formula & space group & case & theory & remark & result & lab value \\
\hline
Zr4InTe8 & R-3m & neutral N interstitial, 26-atom cell & r2SCAN & - & D(E) averaged from about 0.4 eV below to about 0.4 eV above E_F 0.316 states/eV per atom & - \\
AgSn₃Zr₅ & P6₃/mcm & Ga at the Sn position, 16.7% Ga-doped & r2SCAN+SOC & - & D(E) averaged from about 0.4 eV below to about 0.4 eV above E_F 0.672 states/eV per atom & - \\
AlNb2C & Cm & - & PBEsol & doubtful: it relaxed to a cell whose proportions differ from the given one's by over 8% & D(E) averaged from about 0.4 eV below to about 0.4 eV above E_F 0.347 states/eV per atom; Voigt–Reuss–Hill shear modulus 119.9 GPa; Hill Young's modulus E_H 295.7 GPa; second-order elastic constant C11 336.6 GPa; second-order elastic constant C12 96.52 GPa; second-order elastic constant C13 121.3 GPa & AlNb2C (P63/mmc): shear modulus 117 GPa, Young's modulus 294 GPa (ceramic) \\
HfSb₂ & I4/mcm & Ta at the Hf position, 1/8 substitution & HSE12s & - & D(E) averaged from about 0.4 eV below to about 0.4 eV above E_F 0.296 states/eV per atom & - \\
Ti3Pt & Pm-3n & Ir substituting for Ti, 1 in 24 & BLYP & - & D(E) averaged from about 0.4 eV below to about 0.4 eV above E_F 1.139 states/eV per atom & - \\
AlMn & Pm-3m & - & r2SCAN & - & D(E) averaged from about 0.4 eV below to about 0.4 eV above E_F 0.507 states/eV per atom; degree of spin polarisation around E_F -39.35 %; maximum local spin moment 3.377 Bohr magnetons & AlMn (τ, P4/mmm): ordered moment 1.94 μB (for Mn) \\
Sc4Rh7Ge6 & Im-3m & Hf substituting for Sc, 1 in 8 & r2SCAN & - & D(E) averaged from about 0.4 eV below to about 0.4 eV above E_F 0.399 states/eV per atom & - \\
Au₉Sn₂W & P1 & dopant pair: middle & r2SCAN & - & D(E) averaged from about 0.4 eV below to about 0.4 eV above E_F 0.446 states/eV per atom & - \\
Ti4RuNi3Si4 & Pm & - & LDA & - & D(E) averaged from about 0.4 eV below to about 0.4 eV above E_F 0.715 states/eV per atom & - \\
AgCa₂Cu₃P₄ & P-4m2 & Sb at the P position (site 3 of 3), 12.5% Sb-doped & r2SCAN & - & D(E) averaged from about 0.4 eV below to about 0.4 eV above E_F 0.343 states/eV per atom & - \\
ZrNiAl-type RuScSi & - & Bi at the Si position (9-fold site), 1/9 substitution & PBEsol & - & D(E) averaged from about 0.4 eV below to about 0.4 eV above E_F 0.356 states/eV per atom & - \\
CoGaRhZn & F-43m & Hg at the Ga position, 1/8 substitution & r2SCAN & - & D(E) averaged from about 0.4 eV below to about 0.4 eV above E_F 0.554 states/eV per atom & - \\
Ga₂YZn₂ & P4/nmm & - & HSE12 & - & D(E) averaged from about 0.4 eV below to about 0.4 eV above E_F 0.198 states/eV per atom & - \\
B2 CuPd & - & - & MS1 & - & D(E) averaged from about 0.4 eV below to about 0.4 eV above E_F 1.109 states/eV per atom & - \\
Pt₇Ru₅ & Cm & Ni at the Pt position (site 1 of 7), 1/21 substitution & PBEsol & - & D(E) averaged from about 0.4 eV below to about 0.4 eV above E_F 1.057 states/eV per atom & - \\
Ba2Mg4Sn3Sb & P-4m2 & Si substituting for Sb, 1 in 4 & BEEF-vdW & doubtful & D(E) averaged from about 0.4 eV below to about 0.4 eV above E_F 0.267 states/eV per atom & - \\
D022 NbPd₃ & I4/mmm & Cd at the Nb position, 11.1% Cd-doped & r2SCAN+SOC & - & D(E) averaged from about 0.4 eV below to about 0.4 eV above E_F 0.478 states/eV per atom & - \\
FeGaMnMo & F-43m & - & rMS-RPBEl & - & D(E) averaged from about 0.4 eV below to about 0.4 eV above E_F 0.381 states/eV per atom & - \\
WC-type CV & - & - & PBEsol & - & D(E) averaged from about 0.4 eV below to about 0.4 eV above E_F 0.777 states/eV per atom; degree of spin polarisation around E_F -3.11 %; maximum local spin moment 0.485 Bohr magnetons & - \\
C₂Ti₃V & P6₃/mmc & neutral N at an interstitial site, supercell size: 48 atoms & HISS & doubtful: the cells may differ in a second way, such as a distortion that only some of them made, so their differences needn't come from the stated change & D(E) averaged from about 0.4 eV below to about 0.4 eV above E_F 0.365 states/eV per atom & - \\
BiPd₈Pt₂ & P-1 & neutral vacancy on the Pd sublattice (site 3 of 4), supercell size: 33 atoms & MS-PBEl & - & D(E) averaged from about 0.4 eV below to about 0.4 eV above E_F 1.180 states/eV per atom & - \\
Al₃Ga₂N₃P₂ & R3m & Mg at the Al position (next to 1 N), 1/12 substitution & r2SCAN+D3(BJ)-ATM & - & D(E) averaged from about 0.4 eV below to about 0.4 eV above E_F 0.085 states/eV per atom & - \\
PdSb₃Zr₂ & P-4m2 & - & HSE06 & - & D(E) averaged from about 0.4 eV below to about 0.4 eV above E_F 0.388 states/eV per atom & - \\
AgCu7 & Fmmm & Li substituting for Ag, 1 in 4 & r2SCAN & - & D(E) averaged from about 0.4 eV below to about 0.4 eV above E_F 0.286 states/eV per atom & - \\
NV₆Zn₂ & P4/mmm & - & SG4 & - & D(E) averaged from about 0.4 eV below to about 0.4 eV above E_F 0.901 states/eV per atom & - \\
AlCuMg₁₄ & P-6m2 & neutral vacancy on the Mg sublattice (next to 12 Mg), supercell size: 48 atoms & r2SCAN & - & D(E) averaged from about 0.4 eV below to about 0.4 eV above E_F 0.332 states/eV per atom & - \\
Ag₄Al₃ & R3 & - & LDA (VWN) & - & D(E) averaged from about 0.4 eV below to about 0.4 eV above E_F 0.321 states/eV per atom & - \\
La₅Tl₃ & C2/c & neutral Tl self-interstitial, supercell size: 32 atoms & r2SCAN & - & D(E) averaged from about 0.4 eV below to about 0.4 eV above E_F 0.908 states/eV per atom & - \\
fluorite-type PtSn2 & Fm-3m & Cu substituting for Pt, 25% Cu & r2SCAN+rVV10 & doubtful & D(E) averaged from about 0.4 eV below to about 0.4 eV above E_F 0.366 states/eV per atom & - \\
NbO₄W & I4₁md & - & r2SCAN & - & D(E) averaged from about 0.4 eV below to about 0.4 eV above E_F 0.319 states/eV per atom & - \\
HfAgZn14 & Amm2 & neutral Zn vacancy (next to 2 Ag, 2 Hf and 7 Zn), 32-atom cell & HSE06 & - & D(E) averaged from about 0.4 eV below to about 0.4 eV above E_F 0.237 states/eV per atom & - \\
Rh₂SrZn₂ & I4/mmm & - & SOGGA11 & - & D(E) averaged from about 0.4 eV below to about 0.4 eV above E_F 0.602 states/eV per atom & - \\